{"formula": "low-cristobalite SiO2 (101) facet terminated by single silanols at 4.9/nm²", "case": "O atom (in Cl3HMoO2; bonded to O and Mo) of the adsorbed product of the step O-MoCl4* + H2O2 → O-MoCl3(OOH)* + HCl (earlier: MoCl5 binds at O-H and loses Cl as HCl), surface concentration Γ = 0.61 nm⁻²", "xc": "r2SCAN ΔSCF on r2SCAN+rVV10 geometries", "remark": "not checked against measurements; the product may have lower forms", "initial-state contribution to the O 1s XPS shift relative to O bonded to H and O in the isolated H2O2 molecule [eV]": 1.54}